DFT results

Ge1 O4 Th1 in I4$_{1}$/a by PBE0 -> net magnetization 0.0 μB per atom
P2 Se6 Sn1 in P-31c by r²SCAN+rVV10 -> net magnetization 0.0 μB per atom
B1 C3 Ca2 N3 in Cm by r²SCAN -> net magnetization 0.0 μB per atom
Cd2 Hg3 O4 in C2/m by r²SCAN -> net magnetization 0.0 μB per atom